First-principles data

Calculations on Cd-site Ru in hexagonal CdSe with HSE06 yield a nearest-neighbour distance dNN of Ru (neighbour: Se), charge +2 of 2.36 angstrom, an off-center distance of the Ru dopant, charge state +2 of 0.03 angstrom, a nearest-neighbour distance dNN of Ru (neighbour: Se), charge 0 of 2.56 angstrom and an off-center distance of the Ru dopant, charge state 0 of 0.02 angstrom.